DFT results

Formula & Space group & Functional & Result \\
\hline
hexagonal Ta$_{4}$GeC$_{2}$S & P$\bar{6}$m2, #187 & DFT-r2SCAN & interband ε2 (0.5 eV) 44; interband ε2 (0.75 eV) 45; interband ε2 (1 eV) 33; interband ε2 (1.25 eV) 36; interband ε2 (1.5 eV) 44; interband ε2 (2 eV) 21 \\
La4C2Cl5 & Immm & r²SCAN+rVV10 & interband ε2 (3 eV) 3.6; interband ε2 (5 eV) 1.9 \\